compound  system  method  remark  result
Ag_6 cluster on α-cristobalite SiO2(101) (2.4 OSiMe3/nm², 2.4 OH/nm²)  lowest-energy geometry found, no chemical reaction with the support  PBEsol  the same calculation in r2SCAN+rVV10 missed its lab check; an atom lies within the surface; may include a change of the surface itself; includes the cost of raising sunken adatoms to the surface; a lower flat form between the capping groups may have been missed; a cluster changed between flat and heaped in this method; the flat form isn't level  binding energy per atom relative to isolated adatoms (positive = bound) 1.52 eV; detachment energy of one atom to an isolated adatom 2.29 eV
Ag(111)-supported Re3 cluster  lowest-energy geometry found, no chemical reaction with the support  PBEsol  the same calculation in r2SCAN+rVV10 missed its lab check  binding energy per atom relative to isolated adatoms (positive = bound) 2.60 eV; detachment energy of one atom to an isolated adatom 4.12 eV; E_form per atom (vs. bulk metal) 3.71 eV; cohesive energy per atom of the adsorbed cluster, including its bonding to the surface, vs. free atoms (positive = bound) 5.08 eV